| formula | symmetry | system | method | remark | result |
|---|---|---|---|---|---|
| Cu2SrO3 | Pmmn, no. 59 | ε_[001] = -1.5%, uniaxial | HSE12s | - | density of states within about 0.4 eV of the Fermi level 0.240 states/eV per atom; energy relative to the unstrained cell 1.053 meV/atom; uniaxial stress, positive in tension -1.680 GPa |
| GaIrO4 | I4_1md, no. 109 | - | HSE06 | - | density of states within about 0.4 eV of the Fermi level 0.170 states/eV per atom; shear modulus (Hill average) 109.9 GPa; Young's modulus (Hill average) 288.3 GPa; elastic constant C11 485.5 GPa; elastic constant C12 73.35 GPa; elastic constant C13 180.5 GPa |
| ordered WS0.5Se1.5 | P-3m1, no. 164 | - | LDA | - | density of states within about 0.4 eV of the Fermi level 0.421 states/eV per atom |
| Zn2Pd3Ti | P4/mmm, no. 123 | - | r2SCAN | - | density of states within about 0.4 eV of the Fermi level 0.412 states/eV per atom; spin polarisation near the Fermi level 20.11 %; largest spin moment on one atom 0.692 μB |
| ZnCu3MnHf | R3m, no. 160 | - | vdW-DF2 | not the ground state | density of states within about 0.4 eV of the Fermi level 0.824 states/eV per atom; spin polarisation near the Fermi level -42.06 %; largest spin moment on one atom 2.640 μB |
| Pb3GeSi10 | R3m | - | HSE06 | - | density of states within about 0.4 eV of the Fermi level 0.074 states/eV per atom |
| ordered Ga2.5Al0.5P2Bi | Pmm2, no. 25 | cell parameters taken from Ga5AlP4Sb2 | N12 | - | density of states within about 0.4 eV of the Fermi level 0.060 states/eV per atom |
| NiBaSi | P4/nmm, no. 129 | - | AM05 | - | density of states within about 0.4 eV of the Fermi level 0.751 states/eV per atom |
| In3ZnRh4V4 | I4mm, no. 107 | - | PBEsol | doubtful | density of states within about 0.4 eV of the Fermi level 0.786 states/eV per atom |
| AuTaZr | P4/nmm, no. 129 | - | PBEsol | - | density of states within about 0.4 eV of the Fermi level 0.810 states/eV per atom; highest zone-centre vibration of the computed cell 201.1 cm⁻¹ |
| ordered Ta0.5Nb0.5PtS3Se | Cm, no. 8 | (001) biaxial strain, ε = -4.5% | GFN1-xTB (tight binding) | - | density of states within about 0.4 eV of the Fermi level 0.504 states/eV per atom; energy relative to the unstrained cell 22.66 meV/atom; mean in-plane stress, positive in tension -5.054 GPa |
| HgO2 | Pa-3, no. 205 | - | r²SCAN+D4 | - | density of states within about 0.4 eV of the Fermi level 0.225 states/eV per atom |
| Ca2RuZn3 | R-3m | - | optPBE-vdW | - | density of states within about 0.4 eV of the Fermi level 0.534 states/eV per atom |
| AlMnSi | P4/nmm, no. 129 | - | PBEsol | - | density of states within about 0.4 eV of the Fermi level 0.545 states/eV per atom; spin polarisation near the Fermi level -43.89 %; highest zone-centre vibration of the computed cell 408.8 cm⁻¹; largest spin moment on one atom 1.564 μB |
| NbV3Ni8 | Immm | +1% biaxial strain in the (001) plane, other dimensions held | LDA | - | density of states within about 0.4 eV of the Fermi level 0.801 states/eV per atom |
| Al3ZnFeMn | I4/mmm, no. 139 | - | PBEsol | - | density of states within about 0.4 eV of the Fermi level 0.743 states/eV per atom; spin polarisation near the Fermi level -52.54 %; shear modulus (Hill average) 67.70 GPa; Young's modulus (Hill average) 174.5 GPa; elastic constant C11 267.2 GPa; elastic constant C12 57.97 GPa |
| NiPtBa | Imma, no. 74 | - | vdW-DF2 | - | density of states within about 0.4 eV of the Fermi level 0.710 states/eV per atom |
| SnHf3Se5Te3 | P3m1, no. 156 | - | rVV10 | - | density of states within about 0.4 eV of the Fermi level 0.291 states/eV per atom; shear modulus (Hill average) 16.29 GPa; Young's modulus (Hill average) 41.75 GPa; elastic constant C11 84.51 GPa; elastic constant C12 23.06 GPa; elastic constant C13 13.35 GPa |
| MoNb3S8 | R3m, no. 160 | - | r²SCAN+D3(BJ) | - | density of states within about 0.4 eV of the Fermi level 0.591 states/eV per atom |
| PbHf10Si | C2/m, no. 12 | cell parameters taken from Ti10PbSi | HSE12s | - | density of states within about 0.4 eV of the Fermi level 0.651 states/eV per atom |
| PtMoTi2 | P4/mmm, no. 123 | - | AM05 | - | density of states within about 0.4 eV of the Fermi level 0.705 states/eV per atom |
| SnAg3 | Pm-3m, no. 221 | - | WC | - | density of states within about 0.4 eV of the Fermi level 0.334 states/eV per atom |
| ZnHf | Pm-3m, no. 221 | - | LDA | - | density of states within about 0.4 eV of the Fermi level 0.464 states/eV per atom |
| Cu5Co | P2/m, no. 10 | - | LDA | - | density of states within about 0.4 eV of the Fermi level 0.843 states/eV per atom; spin polarisation near the Fermi level -58.09 %; largest spin moment on one atom 1.169 μB |
| AgSn2 | I4/mcm | - | TPSS | - | density of states within about 0.4 eV of the Fermi level 0.409 states/eV per atom |
| Pd4NiCoFe2P4 | I-42m, no. 121 | - | r2SCAN | - | density of states within about 0.4 eV of the Fermi level 0.364 states/eV per atom |
| AlAg3B8 | P6/mmm, no. 191 | cell parameters taken from Mg3AlB8 | LDA | - | density of states within about 0.4 eV of the Fermi level 0.242 states/eV per atom |
| Ti6Ga2BC | Fm-3m | - | HSE06 | - | density of states within about 0.4 eV of the Fermi level 0.444 states/eV per atom; shear modulus (Hill average) 114.7 GPa; Young's modulus (Hill average) 277.3 GPa; highest zone-centre vibration of the computed cell 741.9 cm⁻¹; energy of mixing from Ti3GaC and Ti3GaB in the Pm-3m structure -5.300 meV/atom; Poisson's ratio (Hill average) 0.209 |
| AlW2C | Cm, no. 8 | - | HSEsol | - | density of states within about 0.4 eV of the Fermi level 0.509 states/eV per atom |
| Ga4Ta3 | Immm, no. 71 | - | r2SCAN | - | density of states within about 0.4 eV of the Fermi level 0.431 states/eV per atom; highest zone-centre vibration of the computed cell 279.9 cm⁻¹ |
| In6Cu3Hf2La | C2/m, no. 12 | - | r2SCAN | - | density of states within about 0.4 eV of the Fermi level 0.442 states/eV per atom |
| ordered Hf1.5Zr0.5Mo3Cr | R3m, no. 160 | - | BEEF-vdW | - | density of states within about 0.4 eV of the Fermi level 0.684 states/eV per atom |